First-principles data

tetragonal ZnCoSc₂C in P4/mmm by r2SCAN meta-GGA (remark: metallic, and in good metals electrons carry most of the heat) => Pugh's ductility index (B/G) 1.59, compressional wave velocity 6.64 km s⁻¹, shear wave velocity 3.89 km s⁻¹, average sound speed v_avg 4.31 km s⁻¹, Debye temperature θ_D 520 K, theoretical minimum κ_L 1.3 W/(m K)
tetragonal AgNdAs₂ in P4/nmm by r2SCAN meta-GGA => reflection dip wavelength λ_dip 410 nm, reflectivity at the dip 37 %
monoclinic CuSiF₆·4H₂O in P2₁/c by r²SCAN+U+rVV10 => formation enthalpy -1.8 eV/atom
CuScTe2 in P2/m by r²SCAN+rVV10 => ⟨q_Bader⟩(Cu) 0.23 e, ⟨q_Bader⟩(Sc) 1.66 e, ⟨q_Bader⟩(Te) -0.95 e